Calculated properties

W4MoN5 (Cm), +2% uniaxial strain along [100] by GGA-PBE → density of states within about 0.2 eV of the Fermi level 0.556 states/eV per atom, energy relative to the unstrained cell 4.680 meV/atom, uniaxial stress, positive in tension 7.224 GPa
Ti2RuAlO6 (C2/m), at 12 GPa by GGA-PBE → density of states within about 0.2 eV of the Fermi level 0.687 states/eV per atom, spin polarisation near the Fermi level 65.57 %